Computed values

Task: estimate the r²SCAN+D3 result for Cd2TeSe in R3m.
Answer: Debye sound velocity 1.76 km s⁻¹, maximum sound velocity over all directions 3.63 km s⁻¹, slowest speed of sound in any crystal direction 1.18 km s⁻¹, polycrystalline acoustic impedance 19.4 MRayl and amorphous limit of the lattice thermal conductivity at 300 K from the Cahill model 0.36 W/(m K)

Task: estimate the Boltzmann equation in PBEsol result for defect chalcopyrite HgIn2Te4 (temperature: 300).
Answer: isotropic average of κph at T = 300 K from the Peierls-Boltzmann equation at the PBEsol level 1.34 W/(m K), PBEsol Boltzmann-transport lattice thermal conductivity κl along the lowest-κ direction at 300 K 1.34 W/(m K), lattice thermal conductivity anisotropy κ_max/κ_min at 300 K (PBEsol, BTE) 1.00, mean relative phonon linewidth at 300 K (BTE, PBEsol) 1.54 % and coherence fraction κC/κL at 300 K (PBEsol, BTE) 2.98 %

Task: estimate the r²SCAN+U result for K2NaMoF6 in Fm-3m.
Answer: ΔHf -3.0 eV/atom

Q: What does Ziman's formula (on r²SCAN's electron-phonon coupling, with PBEsol's spin-orbit correction) give for Hf2Ta2C3 in R-3m (spin-orbit: if heavy)?
A: The temperature coefficient of the phonon-limited resistivity at 300 K (r2SCAN, with any spin-orbit correction) is 0.474 % per K.